AuInBi [P3m1] by BEEF-vdW (remark: doubtful) => electronic DOS in a window of about ±0.2 eV centered on the Fermi energy 0.409 states/eV per atom
monoclinic Mg7ReC12 [Cm], two widely spaced dopants by SevenNet-0+D3(BJ) (machine-learned potential) => pair interaction energy (negative = attractive) -0.787 eV
Hg5ZnSeTe5 [P1], S substituting for Te (site 2 of 5), 1 in 15 by DFT-HSE06 => theoretical occupied-unoccupied gap 0.082 eV
orthorhombic Na3LiI4 [Cmmm], lead replacing sodium (site 2 of 2), site fraction 1/12 by vdW-DF2 => theoretical widest gap in the density of states around E_F 2.962 eV, theoretical occupied-unoccupied gap 0.394 eV
tetragonal YScIn2N4 [P4mm], (110) facet, 11.7 Å thick layer by r2SCAN+SOC => theoretical minimum vertical band gap 1.216 eV
tetragonal Y2ScZn [P4mm], neutral zinc self-interstitial, 32-site supercell, all Δμ = 0 relative to the elemental phases by PET-MAD-S 1.6 (machine-learned potential) => formation enthalpy 0.37 eV
tetragonal BeCd2SeTe2 [I-4m2] by DFT-HSE06 => theoretical widest gap in the density of states around E_F 1.790 eV, theoretical occupied-unoccupied gap 1.790 eV
monoclinic Ti3MoCo2Si2Ge [Pm] by r2SCAN+rVV10 => theoretical band gap E_g 0.00 eV
triclinic InNH5OF4 [P-1], neutral fluorine vacancy (site 1 of 4), 24-atom supercell by DFT-PBEsol => total magnetic moment per cell 0.958 Bohr magnetons, maximum local spin moment 0.219 Bohr magnetons
triclinic Au8CdCu5Zn2 [P-1], middle pair by DFT-r2SCAN => electronic DOS in a window of about ±0.4 eV centered on the Fermi energy 0.291 states/eV per atom
rhombohedral CaZnPH [R-3m], (11-20) facet, 9.9 Å thick layer by DFT (LDA) (remark: doubtful: it includes the strain energy of another functional's geometry) => surface energy per unit area 1.01 J m-2
HfWSi, (100) film, about 10 Å thick, with Zr for the outermost Hf by DFT-PBEsol => electronic DOS in a window of about ±0.2 eV centered on the Fermi energy 0.650 states/eV per atom
monoclinic Ru6Pt [C2/m] by PET-OMAD-S (machine-learned potential) => average volume per atom 13.6 Å³/atom
orthorhombic LaLuRh5B4 [Fmm2] by DFT-HSE06 (remark: doubtful: it includes the strain energy of another functional's geometry) => ΔE_f -0.87 eV atom⁻¹
VPd2Zn [P4/mmm], (110) surface, 5.8 Å film by DFT-PBEsol => electronic DOS in a window of about ±0.2 eV centered on the Fermi energy 0.871 states/eV per atom
tetragonal CeSnS4 [P4/mmm] by DFT-HSE06 => theoretical band gap E_g 0.00 eV